Simulation summary

| Compound | Space group | Case | Theory | Calculated band gap [eV] |
|---|---|---|---|---|
| NbS₂Br₂ | C2/m, monoclinic | two-dimensional (2D) nanosheet, number of layers: 2 | r2SCAN+D3(BJ) | 1.75 |